ordered CuGa$_{0.5}$Al$_{0.5}$O$_{2}$ in Pmma, No. 51, neutral Cu antisite on the Ga site, 32-atom cell, chemical potentials of the pure elements | BEEF-vdW (remark: doubtful: it includes the strain energy of another functional's geometry) | ΔE$_{f}$: 3.29 eV
ordered Ga$_{0.4}$Al$_{0.6}$P$_{0.2}$As$_{0.8}$ in Imm2, No. 44 | LDA | CBM effective mass: 0.10 mₑ